At the PET-OMAD-S (machine-learned potential) level, As substituting for Si (next to 6 Mo, 3 Si and 1 Ti) in Ti2Mo4Si5 (C2/c) (1 in 20) shows an energy of substitution of 0.73 eV.